DFT results

Within rev-vdW-DF2//r2SCAN+rVV10, the reaction Al* + 3 F* + 3 SiBr4(g) → Al vacancy + AlBr3(g) + 3 SiFBr3(g) at a top Al atom (originally bonded to 2 O and 2 F) on amorphous Al$_2$O$_3$ surface with an F coverage of 7.2 nm⁻² (lateral cell area of 1.11 nm²) (remark: r2SCAN+rVV10 missed its lab check on which materials etch; one patch of a glass that a learned potential made; the surface is metastable, as it has a lower form) is found to have a net reaction energy per atom removed of 2.05 eV.
The reaction Hf* + 4 F* + 4 Sn(acac)2(g) → Hf vacancy + Hf(acac)4(g) + 4 SnF(acac)(g) at a top Hf atom (originally bonded to 6 F) on HfF$_4$(100) slab (lateral cell area of 1.52 nm²) was studied in HSE06-D3(BJ)//r2SCAN+rVV10 (remark: r2SCAN+rVV10 missed its lab check on which materials etch), where its net reaction energy per atom removed equals 2.37 eV.
The etch reaction 1/2 Ga2O3(s) + 3 HCl(g) + CO(g) → GaCl3(CO)(g) + 1.5 H2O(g) of bulk crystalline Ga$_2$O$_3$ in C2/m was studied in rev-vdW-DF2//r2SCAN+rVV10 (remark: only r2SCAN+rVV10 has a lab check's verdict), where its net reaction energy per atom removed equals -0.50 eV.
The reaction Hf* + 4 F* + H(Me2amd)(g) → Hf vacancy + HfF3(Me2amd)(g) + HF(g) (Me2amd = N,N'-dimethylacetamidinate) at a top Hf atom (originally bonded to already come out onto the surface, 6.3 Å from its site, and has 6 F) on F-terminated m-HfO$_2$($\bar{1}$11) (18.3 F nm⁻²) (for a reconstructed variant of the surface, lateral cell area 1.31 nm²) was studied in RPBE//r2SCAN+rVV10 (remark: r2SCAN+rVV10 missed its lab check on which materials etch; the surface has many rebuilt forms, and lower ones may exist; the surface is metastable, as it has a lower form), where its net reaction energy per atom removed equals 1.50 eV.
The reaction Cu* + 2 Cl* + 2 CO(g) → Cu vacancy + CuCl2(CO)2(g) at a top Cu atom (originally bonded to 4 Cl) on CuCl$_2$(001) slab (lateral cell area of 1.67 nm²) was studied in RPBE//r2SCAN+rVV10 (remark: not checked against measurements; a lower magnetic state may exist; its electronic state is in doubt), where its net reaction energy per atom removed equals 0.65 eV.
The reaction Hf* + 4 F* + HCl(g) → Hf vacancy + HfF3Cl(g) + HF(g) at a top Hf atom (originally bonded to 6 F) on amorphous HfF4 (1.39 nm² cell) was studied in ωB97M-V//r2SCAN+rVV10 (remark: r2SCAN+rVV10 missed its lab check on which materials etch; one site of one small amorphous model), where its net reaction energy per atom removed equals 3.23 eV.
The reaction Ni* + 2 Cl* + 2 CH4(g) → Ni(CH3)2(g) + 2 HCl(g) at the added Ni atom (originally bonded to 4 Cl) on NiCl2(10-14) with one added NiCl2 unit (1.44 nm² cell) was studied in ωB97M-V//r2SCAN+rVV10 (remark: r2SCAN+rVV10 missed its lab check on which materials etch; another spin state is close in energy), where its net reaction energy per atom removed equals 5.29 eV.
Within RPBE//r2SCAN+rVV10, the reaction Zr* + 4 F* + Ga(NMe2)3(g) → ZrF3(NMe2)(g) + GaF(NMe2)2(g) at the added Zr atom (originally bonded to 6 F) on (100) surface of β-ZrF$_4$ with one ZrF$_4$ unit added (lateral cell area of 1.54 nm²) (remark: r2SCAN+rVV10 missed its lab check on which materials etch) is found to have a net reaction energy per atom removed of 0.08 eV.
The reaction Zn* + 2 F* + 2 SiBr4(g) → Zn vacancy + ZnBr2(g) + 2 SiFBr3(g) at a top Zn atom (originally bonded to 4 F and 1 O) on fluorinated wurtzite ZnO(10$\bar{1}$0) with 11.9 F/nm² (lateral cell area of 1.34 nm²) was studied in RPBE//r2SCAN+rVV10 (remark: r2SCAN+rVV10 missed its lab check on which materials etch; the surface is metastable, as it has a lower form), where its net reaction energy per atom removed equals -1.06 eV.
The etch reaction MgCl2(s) + 2 N2H4(g) → MgCl2(N2H4)2(g) of bulk crystalline MgCl$_2$ in R-3m was studied in r2SCAN+rVV10, where its net reaction energy per atom removed equals -0.08 eV.
The etch reaction Co(s) + 2 Htfac(g) → Co(tfac)2(g) + H2(g) (tfac = trifluoroacetylacetonate) of Co bulk in P63/mmc was studied in rev-vdW-DF2//r2SCAN+rVV10 (remark: only r2SCAN+rVV10 has a lab check's verdict; another spin state is close in energy), where its net reaction energy per atom removed equals 1.07 eV.
Within HSE06-D3(BJ)//r2SCAN+rVV10, the reaction Y* + 3 F* + 2 Ga(NMe2)3(g) → Y vacancy + YF(NMe2)2(g) + 2 GaF(NMe2)2(g) at a top Y atom (originally bonded to 8 F) on YF3(010) (1.66 nm² cell) (remark: r2SCAN+rVV10 missed its lab check on which materials etch) is found to have a net reaction energy per atom removed of 7.33 eV.